Simulation summary

DFT-r2SCAN predicts that an H atom (neighbours Ga at 1.61 Å (which has 2 O), Zn at 1.69 Å (3 O); nearest O at 2.41 and 2.44 Å) at an O vacancy with one H 2.2 Å away (charge -1; as H on metal; the missing O was bonded to 2 Ga and 1 Zn; the metals nearest to the vacant site are Ga at 1.2 Å, Zn at 1.9 Å, Ga at 2.4 Å, Ga at 2.7 Å and Zn at 3.1 Å) in gallium zinc oxide (amorphous, 2 Ga per 1 Zn) (remark: such values missed their lab check, which had only other elements; a learned potential made the glass; metals trap two of the electrons) has a ²H quadrupole coupling constant C_Q of 0.091 MHz and an EFG tensor asymmetry of 0.30.
LAK on r²SCAN geometries predicts that an H atom (neighbours Zn at 1.67 Å (which has 3 O), Zn at 1.70 Å (4 O); nearest O at 2.46 and 2.54 Å) at an O vacancy holding one H (charge -1; as H on metal; the missing O was bonded to 4 Zn; nearest metals Zn at 1.6 Å, Zn at 1.6 Å, Zn at 1.8 Å, Zn at 2.1 Å and Zn at 3.3 Å) in indium zinc oxide (amorphous, 1 In per 2 Zn) (remark: such values missed their lab check, which had only other elements; a learned potential made the glass; it may ionize in a larger cell; metals trap two of the electrons, and in HSE06 such forms are almost never as stable as charge +1; the sign means little, as η is near 1) has a ²H quadrupole coupling constant C_Q of -0.043 MHz and an EFG tensor asymmetry of 0.89.
HSE06 on r²SCAN geometries gives an H atom (neighbours Ga at 1.55 Å (which has 3 O); nearest O at 2.63 and 2.76 Å) at interstitial H (charge -1; as H on metal; nearest metals Ga at 1.5 Å, In at 2.7 Å, Ga at 2.8 Å, Ga at 3.5 Å and Ga at 3.6 Å) in indium gallium oxide (amorphous, 1 In per 2 Ga) (remark: such values missed their lab check, which had only other elements; a learned potential made the glass; usually not the lowest form at this charge; includes a lasting rearrangement of the glass) a ²H quadrupole coupling constant C_Q of 0.080 MHz and an EFG tensor asymmetry of 0.11.
HSE06 on r²SCAN geometries gives an H atom (of a hydroxyl; nearest O at 0.978 and 2.08 Å; its O has In at 2.12 Å (which has 6 O), In at 2.25 Å (5 O), In at 2.61 Å (6 O); H at 1.77 Å) at an O vacancy holding two H (charge +2; as one H on metal and a hydroxyl; the missing O was bonded to 1 In and 2 Ga; nearest metals Ga at 1.9 Å, Ga at 2.2 Å, In at 2.8 Å, In at 3.4 Å and In at 3.5 Å) in amorphous In-Ga-Zn oxide (In:Ga:Zn = 3:1:1) (remark: such values missed their lab check, which had only other elements; a learned potential made the glass) a ²H quadrupole coupling constant C_Q of 0.260 MHz and an EFG tensor asymmetry of 0.02.